Simulation summary

BiAu3I6 [R3] | r2SCAN+rVV10 | bulk modulus: 17 GPa | shear modulus: 7 GPa | Young's modulus: 17 GPa
KCoVO4·H2O [Pmn2_1] | r2SCAN+U | volume: 11.7 Å³ per atom
YMn2B2 [I4/mmm] | DFT-PBEsol | density: 6.35 g/cm³ | states at Fermi level: 0.47 per eV per atom
KScTi2O6 [Amm2] | DFT-r2SCAN | net magnetic moment: 0.00 μB per atom
TlFeCl6 [R-3] | r2SCAN+rVV10 | density: 4.23 g/cm³ | energy above competing phases: 54 meV/atom | cohesive energy: 2.89 eV/atom
Cs2HgS2 [I4/mmm] | DFT-HSE06 | calculated band gap: 3.10 eV
LiCu2PS4 [Pmn2_1] | DFT-r2SCAN | volume: 17.9 Å³ per atom
K2TcOCl4 [P4/mmm] | DFT-HSE06 | calculated band gap: 2.18 eV
KPbBrF2 [Cmcm] | r2SCAN+rVV10 | formation energy: -2.37 eV per atom
RuRe3O12 [P321] | DFT-r2SCAN | formation energy: -1.51 eV per atom
Cd2SiS4 [P-42m] | DFT-r2SCAN | density: 3.76 g/cm³ | cohesive energy: 3.43 eV/atom
SCl3F3 [I-4] | r2SCAN+D4 | density: 1.93 g/cm³ | energy above competing phases: 81 meV/atom